Calculated properties

alpha-GaN, substitutional Nb on the Ga site (Nb_{Ga}), in the q = +2 charge state; PBEsol (remark: from a small supercell, whose images affect the defect strongly); distance from Nb to N (the 4 nearest N) 1.95 Å; stretching force constant between Nb and N (the 4 nearest N) 16.3 eV/Å²